Simulation summary

Compound, System, Theory, Remark, QCC C_Q for Zn-67 [MHz]
amorphous InGaZnO4, "Zn atom (bonded to 4 O at 1.87 to 2.19 Å) (the lower in coupling of 2 such), defect-free, quenched sample 2", LAK on r²SCAN geometries, such values missed their lab check; a learned potential made the glass, -31.8